* LaO12Sb5 (space group R-3m, no. 166), Sm_{La} center, 1 out of 4: DFT-PBEsol length of lattice vector a 7.304 angstrom, unit-cell edge length c 16.39 angstrom, avg. dopant–NN distance (12 neighbors) 2.646 angstrom, relative change in mean atomic volume -0.625 %
* MoInF6 (space group R-3), Nb substituting for Mo, 1 in 4: DFT-r2SCAN maximum local spin moment 2.003 Bohr magnetons